Simulation summary

- Zn(N3)2 (space group C2): HSE06 formation energy from the elements 0.47 eV per atom [measured: Zn(N3)2 (phase not stated): formation enthalpy 50.8 kcal/mol]
- Pt11ZnGe24 (space group P2/m), Zn in dilute solid solution: r2SCAN (remark: with the Zn on Ge) impurity solution enthalpy 0.49 eV, dopant solution energy at the solubility limit 0.75 eV, change in supercell volume induced by a single dopant atom 0.9 Å3, vacancy–solute binding energy Eb 0.58 eV
- Cr3Si-type Nb3Sb(111): PBEsol electron work function 3.86 eV
- BiSb7F40 (space group P-1): rev-vdW-DF2 net magnetization 0.00 μB/atom